Calculated properties

formula, symmetry, functional, result
La3Au2In4, C2/m, r²SCAN, resistivity times mean free path along worst axis 41.2 ×10⁻¹⁶ Ω m²
LaY3Au2, Pmc21, r²SCAN, resistivity times mean free path along worst axis 44.9 ×10⁻¹⁶ Ω m²
GeNb4Se8, P63/mmc, r²SCAN, resistivity times mean free path along worst axis 150 ×10⁻¹⁶ Ω m²
hexagonal Pd6VW, P-6m2, r²SCAN, resistivity times mean free path along worst axis 47.3 ×10⁻¹⁶ Ω m²; spin polarisation of current 7 %
hexagonal C2MgSc4Te, P-6m2, r²SCAN, resistivity times mean free path along worst axis 640 ×10⁻¹⁶ Ω m²
tetragonal AuOTiZr2, P4/mmm, r²SCAN, resistivity times mean free path along worst axis 32.5 ×10⁻¹⁶ Ω m²
hexagonal Ag3Ga3Zn, P63/m, r²SCAN, resistivity times mean free path along worst axis 17.3 ×10⁻¹⁶ Ω m²
hexagonal Cu9DyMg2, P63/mmc, r²SCAN, resistivity times mean free path along worst axis 21.2 ×10⁻¹⁶ Ω m²
rhombohedral MgRh4Ti3, R-3m, r²SCAN, resistivity times mean free path along worst axis 11.4 ×10⁻¹⁶ Ω m²
hexagonal Ga3GdNi2, P6/mmm, r²SCAN, resistivity times mean free path along worst axis 13.8 ×10⁻¹⁶ Ω m²
tetragonal GaPt4Sn3Sr2, P-4m2, r²SCAN, resistivity times mean free path along worst axis 35.9 ×10⁻¹⁶ Ω m²
tetragonal BiIrMnO6, P42nm, r2SCAN+U, resistivity times mean free path along worst axis 157 ×10⁻¹⁶ Ω m²
Ti5Si2Te2, Cmce, r²SCAN, resistivity times mean free path along worst axis 69.7 ×10⁻¹⁶ Ω m²
tetragonal Ir4PdV5, P4/mmm, r²SCAN, resistivity times mean free path along worst axis 15.0 ×10⁻¹⁶ Ω m²
monoclinic Ca4Ir2Zn3, C2/m, r²SCAN, resistivity times mean free path along worst axis 33.2 ×10⁻¹⁶ Ω m²
monoclinic CoPdV, C2/m, r²SCAN, resistivity times mean free path along worst axis 44.0 ×10⁻¹⁶ Ω m²
tetragonal Cu4Ge3InLa2, P-4m2, r²SCAN, resistivity times mean free path along worst axis 26.6 ×10⁻¹⁶ Ω m²
AgIn4Bi, C2/m, r²SCAN, resistivity times mean free path along worst axis 24.1 ×10⁻¹⁶ Ω m²
hexagonal In3PdRu2Sc3, P-62m, r²SCAN, resistivity times mean free path along worst axis 18.3 ×10⁻¹⁶ Ω m²
La3FeIn3Ge2, P-62m, r²SCAN, resistivity times mean free path along worst axis 58.0 ×10⁻¹⁶ Ω m²
HfVCu2Ge4, P4mm, r²SCAN, resistivity times mean free path along worst axis 63.3 ×10⁻¹⁶ Ω m²; spin polarisation of current -6 %
La3PTe2, Immm, r2SCAN+rVV10, resistivity times mean free path along worst axis 31.9 ×10⁻¹⁶ Ω m²
rhombohedral Al4AuCoNi2, R-3m, r²SCAN, resistivity times mean free path along worst axis 46.6 ×10⁻¹⁶ Ω m²
orthorhombic In2LaZn, Cmcm, r²SCAN, resistivity times mean free path along worst axis 26.6 ×10⁻¹⁶ Ω m²
orthorhombic Mn5Rh6Si, Immm, r²SCAN, resistivity times mean free path along worst axis 47.6 ×10⁻¹⁶ Ω m²
Sc4BiPSe2, P2/m, r²SCAN, resistivity times mean free path along worst axis 32.1 ×10⁻¹⁶ Ω m²
orthorhombic CuGe3La2Rh2, Amm2, r²SCAN, resistivity times mean free path along worst axis 23.7 ×10⁻¹⁶ Ω m²
orthorhombic B4Cr3Mn, Pmm2, r²SCAN, resistivity times mean free path along worst axis 34.3 ×10⁻¹⁶ Ω m²
hexagonal In3Y5, P63/mcm, r²SCAN, resistivity times mean free path along worst axis 34.5 ×10⁻¹⁶ Ω m²
orthorhombic Al4Au4Mg3, Immm, r²SCAN, resistivity times mean free path along worst axis 15.6 ×10⁻¹⁶ Ω m²
tetragonal Au5Bi4Cu, I4, r²SCAN, resistivity times mean free path along worst axis 16.2 ×10⁻¹⁶ Ω m²
Ca3La3YS8, R-3m, r2SCAN+rVV10, resistivity times mean free path along worst axis 30.0 ×10⁻¹⁶ Ω m²